1. bare Cu(111) surface, C atom (bonded to 3 H and C; one of 6 alike) of intact adsorbed Mo(NtBu)2(NMe2)2, adsorption density 0.67 nm⁻²: r²SCAN ΔSCF on r²SCAN+rVV10 geometries (remark: not checked against measurements) initial-state part of the C 1s shift (relative to C bonded to 3 H and C in gaseous Mo(NtBu)2(NMe2)2, after adding the adsorbate-free surface's work function) 1.61 eV
2. TiN(111) slab capped by a complete layer of NH in place of the next N plane, C atom (bonded to H, O and 2 C) of intact adsorbed AlMe2(OiPr), adsorption density 1.08 nm⁻²: r²SCAN ΔSCF on r²SCAN+rVV10 geometries (remark: not checked against measurements; an idealized termination) initial-state part of the C 1s shift (relative to C bonded to H, O and 2 C in gaseous AlMe2(OiPr), after adding the adsorbate-free surface's work function) -1.18 eV